Simulation summary

Q: What does EAM (force field) give for rhombohedral Pt2Ag3 (R-3m, #166)?
A: The Hill-averaged shear modulus GH is 49.19 GPa, the Hill Young's modulus EH is 133.7 GPa, the elastic constant C11 is 284.8 GPa, the elastic constant C12 is 152.2 GPa, the elastic constant C13 is 106.9 GPa and the elastic constant C33 is 183.2 GPa.

Q: What does PET-OMAD-S (machine-learned potential) give for tetragonal Pd8In (I4/mmm, #139)?
A: The Hill-averaged shear modulus GH is 46.21 GPa, the Hill Young's modulus EH is 127.8 GPa, the elastic constant C11 is 267.7 GPa, the elastic constant C12 is 114.7 GPa, the elastic constant C13 is 164.6 GPa and the elastic constant C33 is 213.2 GPa.

Q: What does MACE-MPA-0 (machine-learned potential) give for monoclinic YAu3Ga2 (C2/m, #12)?
A: The Hill-averaged shear modulus GH is 24.83 GPa, the Hill Young's modulus EH is 68.13 GPa, the Poisson's ratio (Voigt–Reuss–Hill average) is 0.372, the vL (polycrystal) is 3.236 km/s, the transverse acoustic velocity vT in polycrystalline form is 1.462 km/s and the elastic Debye temperature θD is 182.3 K.

Q: What does PET-OMat-S (machine-learned potential) give for Hf2Ni3CuAl2 (P3m1)?
A: The Hill-averaged shear modulus GH is 64.56 GPa, the Hill Young's modulus EH is 168.7 GPa, the elastic constant C11 is 237.4 GPa, the elastic constant C12 is 107.2 GPa, the elastic constant C13 is 94.09 GPa and the elastic constant C33 is 242.1 GPa.

Q: What does PET-OMAD-S (machine-learned potential) give for orthorhombic Mg6SiGe3 (Amm2, #38)?
A: The Hill-averaged shear modulus GH is 23.59 GPa, the Hill Young's modulus EH is 61.81 GPa, the largest normal-mode wavenumber at the simulation cell's Brillouin-zone center is 308.4 cm^-1, the mixing energy relative to Mg3Si2 and Mg3Ge2 in the P4/mbm structure is 1.820 meV per atom, the Poisson's ratio (Voigt–Reuss–Hill average) is 0.310 and the vL (polycrystal) is 5.079 km/s.

Q: What does r2SCAN give for K2TaNbO6 (Fm-3m)?
A: The Hill-averaged shear modulus GH is 129.7 GPa, the Hill Young's modulus EH is 320.6 GPa, the mixing energy relative to KTaO3 and KNbO3 in the Pm-3m structure is 0.425 meV per atom, the Poisson's ratio (Voigt–Reuss–Hill average) is 0.236, the vL (polycrystal) is 8.024 km/s and the transverse acoustic velocity vT in polycrystalline form is 4.718 km/s.

Q: What does PET-MAD-S 1.6 (machine-learned potential) give for orthorhombic Rh6SnPb (Cmmm, #65)?
A: The Hill-averaged shear modulus GH is 72.91 GPa, the Hill Young's modulus EH is 194.2 GPa, the largest normal-mode wavenumber at the simulation cell's Brillouin-zone center is 220.4 cm^-1, the mixing energy relative to Rh3Sn and Rh3Pb in the I4/mmm structure is 3.260 meV per atom, the Poisson's ratio (Voigt–Reuss–Hill average) is 0.332 and the vL (polycrystal) is 4.768 km/s.

Task: estimate the SevenNet-0 (machine-learned potential) result for Mn4CoCu3Zn8 (Fmmm) (remark: doubtful: it relaxed to a cell whose proportions differ from the given one's by over 8%).
Answer: Hill-averaged shear modulus GH 20.27 GPa, Hill Young's modulus EH 56.51 GPa, largest normal-mode wavenumber at the simulation cell's Brillouin-zone center 202.3 cm^-1, Poisson's ratio (Voigt–Reuss–Hill average) 0.394, vL (polycrystal) 3.857 km/s and transverse acoustic velocity vT in polycrystalline form 1.614 km/s